Calculated properties

rev-vdW-DF2 gives KAsS2 (Cc, #9) a net spin moment of 0.0 μB/atom.
PBEsol, from the optical spectrum gives MgHfRh2 (Fm-3m, #225) (wavelength: 633, thickness: 10) a free-carrier plasma frequency ωp of 3.42 eV.
HSE06 gives Pb2MgO5 (Cmcm) a net spin moment of 0.0 μB/atom.
When Ba(IO3)2 (C2/c) is measured, the formation enthalpy is -997.5 kJ/mol (298 K). optB86b-vdW gives Ba(IO3)2 (Cm) a formation energy of -1.2 eV/atom.
r2SCAN gives Pd5TlP (P4/mmm) a density of 11.48 g/cc, a decomposition energy ΔEd (compound minus competing phases) of -39 meV/atom, an atomization energy per atom of 4.16 eV/atom and an electronic density of states at the Fermi level N(EF) of 0.15 per eV per atom.
r2SCAN+rVV10 predicts that Sr3In2As4 (C2/c, #15) has a m*_DOS,e of 0.19 m₀, a smallest principal value of the conduction-band effective mass tensor of 0.14 m₀, a maximum directional electron effective mass of 0.49 m₀, a CB to CB+1 separation ΔE at the CBM k-point of 0.40 eV, a DOS effective mass md* for holes of 0.36 m₀ and a hole effective mass in the lightest direction of 0.16 m₀.
r2SCAN predicts that Mg4In4Sn (I4/mmm, #139) has a hyperbolic window width ΔE of 0.00 eV, a C* of 3, a lightness index L* of 95, a redness (a*) of -1, a CIELAB yellow-blue coordinate b* of 3 and a lowest principal plasma energy of 5.34 eV.
HSE06 predicts that elpasolite K2NaAlH6 has a calculated minimum direct band gap of 3.89 eV, a density of 1.69 g/cc and a decomposition energy ΔEd (compound minus competing phases) of -23 meV/atom.
r2SCAN+rVV10 with independent particles and G0W0's gap, where absorption reaches 1 per μm predicts that Cs2MgI2Cl2 (I4/mmm, #139) has a threshold energy hν for an absorption coefficient of 1 per micron of 6.37 eV.
HSE06 gives Na2Ca(O2)2 (C2/m, #12) a calculated minimum direct band gap of 4.46 eV.
r2SCAN+rVV10 predicts that Ba2H2BrF (P3m1) has a decomposition energy ΔEd (compound minus competing phases) of 8 meV/atom.
r2SCAN predicts that OsBeGe (I4mm, #107) has a density of 12.40 g/cc, a decomposition energy ΔEd (compound minus competing phases) of 13 meV/atom and an atomization energy per atom of 5.42 eV/atom.
Boltzmann equation in r2SCAN gives AgIn2S3Br (Imm2, #44) (temperature: 300) a BTE-calculated mean phonon thermal conductivity κph at 300 K using the r²SCAN functional of 0.97 W/m·K.
r2SCAN+D4 gives AsOI (P21, #4) a density of 4.48 g/cc and a decomposition energy ΔEd (compound minus competing phases) of 27 meV/atom.
r2SCAN gives Sr2HfTiO6 (P21/c, #14) a density of 6.46 g/cc, a decomposition energy ΔEd (compound minus competing phases) of 12 meV/atom and an atomization energy per atom of 6.71 eV/atom.
r2SCAN gives Rb3LuGe3O9 (C2221) a formation energy of -2.2 eV/atom.